| crystal | system | method | remark | mean differential reaction energy over the range from zero to this coverage [eV] | mean energy of reaction for raising the coverage from 1.6 per nm² to this value [eV] |
|---|---|---|---|---|---|
| Ge(100)-(2×1), with one H on each dimer atom, after adsorbing 2.3 HF per nm² | reaction HF(g) → HF(surface, split or whole), 1.28 nm² cell | HSE06//r2SCAN+rVV10 | r2SCAN+rVV10 missed its lab check on metals; a rebuilt layer, which a real surface needn't reach | -0.26 | -0.27 |